Simulation summary

* amorphous SiO<sub>2</sub> surface model (OH coverage = 4.1 nm⁻²), loss peak (mostly the O-H stretch of hydrogen-bonded OH bonded to Si; the lower in wavenumber of 2 such) in the infrared difference spectrum (after less before, reacting groups only, field normal to the surface, 20 cm-1 line width) of the step O-H* + O-Hf(C5H5)(NMe2)2* → (O)2Hf(C5H5)(NMe2)* + HNMe2 (earlier: HfCp(NMe2)3 binds at O-H and loses NMe2 as HNMe2), 1.5 nm² cell: r²SCAN+rVV10 (remark: such values missed their lab check in r2SCAN+rVV10; one small patch, and a learned potential made the glass; the product may have lower forms) vibrational frequency in the harmonic approximation 3025 cm⁻¹